DFT results

When gaseous TaHF⁻ (triplet, anion of: fluorohydridotantalum) is calculated with ωB97X-D3(BJ), the zero-point energy correction is 0.143 eV. When gaseous CF3CH2CF3 (name: 1,1,1,3,3,3-hexafluoropropane) is calculated with ωB97X-D3(BJ), the zero-point energy correction is 1.593 eV.